## rhombohedral F6MgPb in R-3, no. 148
r²SCAN results
ε_s: 5.9

## monoclinic AgAuNi10 in C2/m, no. 12
PBEsol+SOC results
magnetization M: 0.44 Bohr magnetons per atom

## hexagonal GeLa2Ni3 in P-6m2, no. 187
r²SCAN results
calculated band gap: 0.00 eV

## Gd2MnCo2 in Immm
HSE results
remark: doubtful: it relaxed to a cell whose proportions differ from the given one's by over 8%
formation energy: -0.05 eV atom⁻¹

## tetragonal Cu4Ti3 in I4/mmm, no. 139, -2% isotropic strain within the (001) plane
r²SCAN+D3(BJ)-ATM results
calculated band gap: 0.00 eV

## rhombohedral scandium aluminate (ScAlO3) in R32, no. 155
mBJ results
remark: doubtful
hole effective mass (harmonic mean over directions): 1.937 mₑ

## tetragonal Au2Sc3Zn in P4/mmm, no. 123
MACE-MPA-0 (machine-learned potential) results
lowest optical phonon frequency at Γ (imaginary shown as negative): 51.14 cm^-1

## triclinic Ba2Ga2NbO10Ta in P-1, no. 2, -1.2% isotropic strain within the (001) plane
r²SCAN results
ε_s: 34.4

## monoclinic FMgO2Sb in P2_1/m, no. 11
MS-PBEl results
hole effective mass (harmonic mean over directions): 1.694 mₑ

## trigonal Cd3Te4Zn in P3m1, no. 156
GGA-PBEsol results
stiffness matrix element C13: 28.23 GPa
stiffness matrix element C33: 78.32 GPa
stiffness matrix element C44: 12.72 GPa
Hill-averaged Poisson ratio: 0.341
polycrystalline longitudinal sound velocity: 3.285 km s⁻¹
aggregate shear-wave velocity V_S: 1.615 km s⁻¹

## rhombohedral AgF6K in R-3m, no. 166
PET-MAD-S 1.6+D3(BJ) (machine-learned potential) results
bulk modulus B_0: 26 GPa

## monoclinic FeNbTi2V2 in C2/m, no. 12
GGA-PBEsol results
average DOS within approximately ±0.4 eV of the Fermi level: 0.990 states/eV per atom
modulus of rigidity (Hill average): 61.15 GPa
Hill-averaged Young's modulus: 164.5 GPa
frequency of the highest optical mode at Γ in the computed cell: 387.2 cm^-1
ΔH_mix relative to Ti2V3Fe (R-3m) and Ti2Nb3Fe (R-3m): 23.92 meV/atom
Hill-averaged Poisson ratio: 0.345

## monoclinic Ga2InN6Sc2Y in Cm, no. 8
r²SCAN+SOC results
calculated E_g^dir: 2.158 eV

## RbCsCaH4 in I4mm
GGA-PBEsol results
stiffness matrix element C13: 7.67 GPa
stiffness matrix element C33: 33.28 GPa
stiffness matrix element C44: 8.75 GPa
Hill-averaged Poisson ratio: 0.224
polycrystalline longitudinal sound velocity: 3.422 km s⁻¹
aggregate shear-wave velocity V_S: 2.041 km s⁻¹

## rhombohedral ClLa2N in R-3m, no. 166
GGA-PBEsol results
stiffness matrix element C13: 62.51 GPa
stiffness matrix element C33: 108.9 GPa
stiffness matrix element C44: 56.22 GPa
Drude plasma energy ħω_p averaged over directions: 3.036 eV
ħω_p,ab: 3.638 eV
c-axis unscreened plasma energy: 1.088 eV

## cubic CsHgRbTe in F-43m, no. 216
TASK results
absorption edge at α = 10 μm⁻¹: 3.405 eV
optical reflectivity at a wavelength of 589 nm: 13.23 %
real refractive index (589 nm): 2.144
optical extinction coefficient at a wavelength of 589 nm: 0.000
real refractive index (193 nm): 2.034
optical extinction coefficient at a wavelength of 193 nm: 0.388